formula, space group, method, result
Sc5S4Cl2, P3m1, DFT (r2SCAN), "relative spread of the superconducting gap over the Fermi surface (r2SCAN, with any SOC correction) 72 %; London magnetic penetration depth of the defect-free crystal (r2SCAN plus any SOC correction) 75 nm; clean-limit coherence length (r2SCAN, with any SOC correction) 48 nm; λep⟨(ħω)²⟩ in r²SCAN, including any correction for spin–orbit coupling 338 meV²; α²F-weighted log-average phonon energy from r2SCAN, including any correction for SOC 17.2 meV"
Ti4NbC3N2, C2/m, DFT (r2SCAN), "relative spread of the superconducting gap over the Fermi surface (r2SCAN, with any SOC correction) 52 %; London magnetic penetration depth of the defect-free crystal (r2SCAN plus any SOC correction) 43 nm; clean-limit coherence length (r2SCAN, with any SOC correction) 144 nm; λep⟨(ħω)²⟩ in r²SCAN, including any correction for spin–orbit coupling 1270 meV²; logarithmically averaged phonon energy ħω_log 39.6 meV"
V3BN, Pnma, DFT (r2SCAN), "relative spread of the superconducting gap over the Fermi surface (r2SCAN, with any SOC correction) 41 %; London magnetic penetration depth of the defect-free crystal (r2SCAN plus any SOC correction) 96 nm; clean-limit coherence length (r2SCAN, with any SOC correction) 43 nm; λep⟨(ħω)²⟩ in r²SCAN, including any correction for spin–orbit coupling 857 meV²; logarithmically averaged phonon energy ħω_log 32.1 meV"
YB, R-3m, DFT (r2SCAN), "relative spread of the superconducting gap over the Fermi surface (r2SCAN, with any SOC correction) 86 %; London magnetic penetration depth of the defect-free crystal (r2SCAN plus any SOC correction) 61 nm; clean-limit coherence length (r2SCAN, with any SOC correction) 69 nm; λep⟨(ħω)²⟩ in r²SCAN, including any correction for spin–orbit coupling 554 meV²; logarithmically averaged phonon energy ħω_log 19.9 meV"